According to an optimally tuned hybrid, Ca2TiO4 (space group I4/mmm) has a calculated bandgap of 4.0 eV.

According to HSE06, Mg3Hg12RuS16 (space group Fmm2) has a calculated bandgap of 0.1 eV.

At the PBEsol level, La₂₄Ga₇SbO₄₈ (space group Cm, monoclinic) shows a calculated bandgap of 2.3 eV.

According to DD-RSH-CAM with spin-orbit coupling, InSiAs (space group Imm2, orthorhombic) has a calculated bandgap of 1.1 eV.

At the HSEsol level, Bi₂(SeO₃)₂(SeO₄) (space group C2/c, monoclinic) shows a calculated bandgap of 5.1 eV.

According to optB86b-vdW, Zr₂SiAsTe₂ (space group P4̄m2, tetragonal) has a calculated bandgap of 0.0 eV.

Measurements on LaVO3 (Pnma) find an optical gap of 1.0 eV (perovskite, approximate value). According to r2SCAN+U+rVV10, orthorhombic LaVO₃ has a calculated bandgap of 1.1 eV.

At the HSE06 level, SrEr₂O₄ (space group Pnma, orthorhombic) (remark: 4f levels left out) shows a calculated bandgap of 5.3 eV.